Computed values

[r2SCAN] Zr2Ti3N6 (P-1): shear modulus μ = 154 GPa, tensile modulus = 379 GPa
[r2SCAN+rVV10] K4Ge2Te (Fd-3m): shear modulus μ = 2 GPa, tensile modulus = 7 GPa
[r2SCAN] CaTh4(AsO4)6 (P1): shear modulus μ = 35 GPa, tensile modulus = 88 GPa
[r2SCAN] Fe2CoPd3 (P4/mmm): shear modulus μ = 53 GPa, tensile modulus = 143 GPa